DFT results

| Formula | Symmetry | Case | Theory | Electron effective mass [m₀] |
|---|---|---|---|---|
| SnBr2 | Pnma | +3% uniaxial strain along [001], other dimensions held | r2SCAN+rVV10 | 0.63 |